orthorhombic Ba2O6ScTa [Pmm2] (+3% axial strain along [100] at fixed cross-section) was studied in GGA-PBEsol, where its energy relative to the unstrained cell equals 11.15 meV/atom and its uniaxial stress, positive in tension equals 8.534 GPa.
AlIn2GaO6 [R3] (-4.5% biaxial strain in the (0001) plane) was studied in GGA-PBE, where its energy relative to the unstrained cell equals 57.72 meV/atom and its mean in-plane stress, positive in tension equals -19.04 GPa.
tetragonal As4Ga5P [I-4] ((001) biaxial strain, ε_∥ = +1.5%, ε_⊥ = 0) was studied in GGA-PBE, where its energy relative to the unstrained cell equals 4.588 meV/atom and its mean in-plane stress, positive in tension equals 2.072 GPa.
A two-dimensional (2D) nanosheet of CdSeSiTe2 (in-plane uniaxial ε = +1%, ⊥ shortest lattice translation) was studied in GGA-PBE, where its energy relative to the unstrained cell equals -0.031 meV/atom and its uniaxial stress, positive in tension equals 0.221 N/m.
Within GFN1-xTB (tight binding), tetragonal Al3GaIn2P6 [P-4m2] (-2% isotropic strain within the (110) plane) is found to have an energy relative to the unstrained cell of 5.675 meV/atom and a mean in-plane stress, positive in tension of -2.032 GPa.
Within GGA-PBE, orthorhombic Ge4PbSi3 [Amm2] ([001], [010] shear strain component = +6.75%) (remark: doubtful) is found to have an energy relative to the unstrained cell of 14.59 meV/atom.
TeSe11 [C2] (+2.4% biaxial strain in the (001) plane) was studied in PBE+D3(BJ), where its energy relative to the unstrained cell equals 2.334 meV/atom and its mean in-plane stress, positive in tension equals 0.643 GPa.
Within GGA-PBEsol, monoclinic As6GaIn7Sb2 [Pm] (-0.8% isotropic strain within the (100) plane) is found to have an energy relative to the unstrained cell of 1.184 meV/atom and a mean in-plane stress, positive in tension of -0.800 GPa.
Within GGA-PBE, a two-dimensional (2D) nanosheet of In4S3Te (both in-plane lattice constants changed by +1%) is found to have an energy relative to the unstrained cell of 1.079 meV/atom and a mean in-plane stress, positive in tension of 0.314 N/m.
B2 MnPd [Pm-3m] ((001) biaxial strain, ε_∥ = +1.5%, ε_⊥ = 0) was studied in SevenNet-l3i5 (machine-learned potential), where its energy relative to the unstrained cell equals 5.344 meV/atom and its mean in-plane stress, positive in tension equals 3.588 GPa.
Pd3IrPt2Ge3 [Pm] (+3% biaxial strain in the (010) plane) was studied in r2SCAN meta-GGA (remark: doubtful), where its energy relative to the unstrained cell equals 12.96 meV/atom.
hexagonal AuCs6CuO2 [P-6m2] ((0001) biaxial strain, ε_∥ = +1%, ε_⊥ = 0) was studied in GGA-PBEsol, where its energy relative to the unstrained cell equals 0.358 meV/atom.
rhombohedral S4Se3Zn7 [R3m] (-1.2% isotropic strain within the (0001) plane) was studied in GGA-PBEsol, where its energy relative to the unstrained cell equals 2.988 meV/atom and its mean in-plane stress, positive in tension equals -1.812 GPa.
monoclinic Ag5NiSn2 [Pm] (+2.4% isotropic strain within the (100) plane) was studied in PET-OMat-S (machine-learned potential), where its energy relative to the unstrained cell equals 6.106 meV/atom and its mean in-plane stress, positive in tension equals 2.213 GPa.
cubic Cs2F6FeNa [Fm-3m] ((001) biaxial strain, ε_∥ = -4.5%, ε_⊥ = 0) was studied in SevenNet-0 (machine-learned potential), where its energy relative to the unstrained cell equals 20.03 meV/atom and its mean in-plane stress, positive in tension equals -4.622 GPa.
Within GGA-PBEsol, cubic Ba2O6TiZr [Fm-3m] (+0.5% isotropic strain within the (001) plane) is found to have an energy relative to the unstrained cell of 0.620 meV/atom and a mean in-plane stress, positive in tension of 1.746 GPa.
orthorhombic Si2TaTi [Cmmm] ((010) biaxial strain, ε_∥ = +1.6%, ε_⊥ = 0) was studied in PET-OMAD-S (machine-learned potential), where its energy relative to the unstrained cell equals 10.12 meV/atom and its mean in-plane stress, positive in tension equals 6.516 GPa.
galena (PbS) ((001) biaxial strain, ε_∥ = +1%, ε_⊥ = 0) was studied in PET-OMat-S (machine-learned potential), where its energy relative to the unstrained cell equals 2.134 meV/atom and its mean in-plane stress, positive in tension equals 1.229 GPa.
Within GGA-PBEsol, Sr2SnS4 [Ama2] (-2% uniaxial strain along [100]) is found to have an energy relative to the unstrained cell of 1.366 meV/atom and a uniaxial stress, positive in tension of -0.798 GPa.
cubic BiRb3 (+1.5% uniaxial deformation along [111]) was studied in PET-OMat-S (machine-learned potential), where its energy relative to the unstrained cell equals 0.584 meV/atom and its uniaxial stress, positive in tension equals 0.254 GPa.
rhombohedral AgBiSe2 (-1.5% uniaxial deformation along [0001]) was studied in MACE-MPA-0 (machine-learned potential), where its energy relative to the unstrained cell equals 0.742 meV/atom and its uniaxial stress, positive in tension equals -0.621 GPa.
monoclinic O4SiSn [P2] (+2.4% isotropic strain within the (100) plane) was studied in LAK, where its energy relative to the unstrained cell equals 2.223 meV/atom and its mean in-plane stress, positive in tension equals 1.427 GPa.
Within PET-OMat-S (machine-learned potential), wurtzite GaSb (-2% isotropic strain within the (10-10) plane) is found to have an energy relative to the unstrained cell of 7.375 meV/atom and a mean in-plane stress, positive in tension of -2.003 GPa.
tetragonal BaO6SrTi2 [I4mm] (+2% uniaxial deformation along [100]) was studied in rigid-ion Morse (force field) (remark: doubtful), where its energy relative to the unstrained cell equals 3.618 meV/atom and its uniaxial stress, positive in tension equals 4.569 GPa.